DFT results

## WGeSi (Cm)
PBEsol results
E_form: -0.22 eV atom⁻¹

## NbN (P-62m)
PBE results
density: 7.738 g cm⁻³
average distance from each atom to its closest neighbor: 2.086 Å
cell length a: 5.225 Å
unit-cell parameter c: 2.911 Å
average first-shell bond length around the Nb site: 2.146 Å
observed: NbN (phase not stated): density 8.4 g/cm³ (298 K)

## MoW2Si6 (C222), (010) in-plane biaxial strain of -3%
PET-OMAD-S (machine-learned potential) results
strain-induced change in total energy: 37.02 meV/atom
⟨σ_∥⟩ (tension positive): -15.63 GPa

## TlAgTe (Pnma)
r2SCAN+SOC results
m_h* (harmonic average over directions): 0.562 m0

## InScYN3 (P3m1)
r2SCAN results
incompressibility: 186 GPa

## tetragonal titanium(II) hydride
revPBE results
N(E) within ~0.2 eV of E_F: 0.521 states/eV per atom

## germanium(IV) oxide (Pccn), (001) in-plane biaxial strain of +1.5%
r2SCAN results
strain-induced change in total energy: 2.490 meV/atom
⟨σ_∥⟩ (tension positive): 1.982 GPa

## AsSbSTe2, isolated sheet
PBE+SOC results
remark: doubtful
ionization potential: 5.55 eV

## AlCu2Pt2 (I4/mmm)
SCAN results
N(E) within ~0.2 eV of E_F: 0.216 states/eV per atom

## HgPbSeTe (R3m)
PET-MAD-S 1.6 (machine-learned potential) results
V/N: 29.1 Å3/atom

## rutile-type zirconium(IV) oxide
PBEsol results
computed VBM–CBM gap: 3.49 eV
observed: ZrO2 (phase not stated): band gap 5.8 eV (indirect)

## stage-1 rubidium graphite, uniaxially strained by -0.75% along [010]
PET-OMAD-S (machine-learned potential) results
V/N: 13.1 Å3/atom